DFT results

Ag<sub>12</sub>Zn<sub>3</sub>Ga in P4/mmm, no. 123, neutral Ag-on-Zn antisite (site 1 of 2), vs. pure elements, 32 atoms/cell by GAM (remark: doubtful: it includes the strain energy of another functional's geometry) => ΔE<sub>f</sub> 0.23 eV
Co<sub>13</sub>Pd in Cm, no. 8, neutral Co monovacancy (site 3 of 13), 42-atom cell, Pd-rich growth conditions by MACE-MPA-0 (machine-learned potential) => ΔE<sub>f</sub> 1.85 eV
RbGaP in C2/m, no. 12, neutral P self-interstitial, vs. pure elements, 36 atoms/cell by DFT-HSE06 (remark: doubtful: it includes the strain energy of another functional's geometry) => ΔE<sub>f</sub> 1.61 eV
K2CaSn2S4 in C2/m, neutral S vacancy (5-fold site), 27-atom cell, from the pure elements by mBEEF (remark: doubtful: it includes the strain energy of another functional's geometry) => ΔE<sub>f</sub> 2.89 eV